{"formula": "amorphous ternary oxide containing indium and gallium in a mole ratio of 1 to 1", "case": "O atom (bonded to 1 In and 2 Ga; 3.08 Å from the defect) at an O vacancy (charge +2; the missing O was bonded to 3 In and 1 Ga; nearest metals In at 2.2 Å, Ga at 2.3 Å, In at 2.5 Å, In at 2.6 Å and Ga at 3.8 Å)", "xc": "HSE06 on r2SCAN geometries", "remark": "such values missed their lab check; a learned potential made the glass; the sign means little, as η is near 1", "electric quadrupole coupling constant C_Q of the O-17 nucleus [MHz]": 4.43}